First-principles data

r2SCAN predicts that SrPtAs2O5 (space group P21/c) has a ΔHf of -1.68 eV per atom.

r2SCAN+U predicts that FeLa2LiO6 (space group No. 148) has a ΔHf of -2.76 eV per atom.

r2SCAN predicts that AuLaGe (space group No. 186) has an exothermicity of the N2 uptake reaction of 1.08 eV per molecule and a N2 uptake by weight in the first reaction step of 2.2 %.

r2SCAN predicts that Co2Nb2BaAs4 (space group No. 53) has a ρ of 6.11 g/cm^3, a formation energy with respect to competing phases of 65 meV atom⁻¹, a cohesive energy of 4.62 eV per atom and a total DOS at the Fermi energy of 0.32 per eV per atom.

r2SCAN+U predicts that VLi2F6 (space group No. 136) has a volume of 10.3 Å³ per atom.

r2SCAN+rVV10 gives Sc3BiTe6 (space group No. 8) a ΔHf of -1.13 eV per atom.

HSE06 gives Be5MgN4 (space group No. 160) a computed Eg (direct) of 4.99 eV.

diffusion Monte Carlo on cohesion (with LDA's fixed nodes, against r2SCAN) predicts that LiAsN2 (space group No. 122) has a cohesive energy correction ΔE_coh from diffusion quantum Monte Carlo of 0.10 eV per atom.

r2SCAN predicts that RuGaO3 (space group No. 12) has a volume of 11.0 Å³ per atom.

r2SCAN+rVV10 gives Y2FeS4 (space group Pnma) a net magnetization of 0.00 μB per atom.

r2SCAN+rVV10 predicts that ScAlP (space group P4/nmm) has a net magnetization of 0.00 μB per atom.

r2SCAN predicts that Y7Ge (space group No. 62) has a maximum local magnetic moment of 0.38 Bohr magnetons, a saturation magnetisation μ_0M_s of 0.17 T, an unsigned degree of spin polarisation at EF of 6 % and an energy of the lowest non-ferromagnetic order relative to the ferromagnetic state of 5 meV per magnetic atom.

r2SCAN+rVV10 predicts that ScGaSb2 (space group Pmn21) has a ρ of 5.52 g/cm^3, a formation energy with respect to competing phases of 150 meV atom⁻¹, a cohesive energy of 3.73 eV per atom and a total DOS at the Fermi energy of 0.17 per eV per atom.

r2SCAN predicts that ordered ScZr4.5Ti0.5B12 (space group No. 191) has a net magnetization of 0.00 μB per atom.

r2SCAN+rVV10 gives zincblende cadmium oxide a ρ of 6.61 g/cm^3, a formation energy with respect to competing phases of 130 meV atom⁻¹ and a cohesive energy of 3.27 eV per atom. Experimentally, CdO (Fm-3m) has a density of 8.15 g/cm³ (293 K, crystalline). Experimentally, CdO (rock salt, Fm-3m) has a cohesive energy of 147.5 kcal/mol.

PBEsol gives a (211)-oriented surface of SnNi8 (space group No. 139) a vacuum work function of 4.60 eV.

r2SCAN+rVV10 predicts that PdCu3SbSe5 (space group No. 99) has a volume of 19.6 Å³ per atom.

r2SCAN+U gives CoSrAs2O7 (space group No. 14) a G-modulus of 34 GPa and a Young's modulus E of 86 GPa.

r2SCAN gives Ta3N2 (space group No. 194) a ρ of 15.26 g/cm^3, a formation energy with respect to competing phases of 181 meV atom⁻¹, a cohesive energy of 7.67 eV per atom and a total DOS at the Fermi energy of 0.28 per eV per atom.

r2SCAN predicts that FeMn2S3 (space group No. 119) has a maximum local magnetic moment of 4.10 Bohr magnetons, a saturation magnetisation μ_0M_s of 0.00 T and an energy of the lowest non-ferromagnetic order relative to the ferromagnetic state of -220 meV per magnetic atom.

HSE06 predicts that YZnAsO (space group P4/nmm) has a formation energy with respect to competing phases of -15 meV atom⁻¹.

r2SCAN+rVV10 gives WNi3P4 (space group Pmmn) (no spin) a ρ of 7.71 g/cm^3, a cohesive energy of 5.00 eV per atom and a total DOS at the Fermi energy of 0.449 per eV per atom.

r2SCAN gives Ir8Mn (space group No. 139) a ρ of 20.87 g/cm^3, a formation energy with respect to competing phases of 26 meV atom⁻¹, a cohesive energy of 6.79 eV per atom and a total DOS at the Fermi energy of 0.71 per eV per atom.

HSE06 predicts that zinc gallium selenide (space group No. 112) has a ΔHf of -0.77 eV per atom.